Computed values

InAlP2 (P-4m2), Cr on Al's site by DFT-r2SCAN -> distance from the Cr atom to its nearest neighbour, P (charge -2) 2.43 Å, displacement of the Cr atom from the lattice site (charge -2) 0.02 Å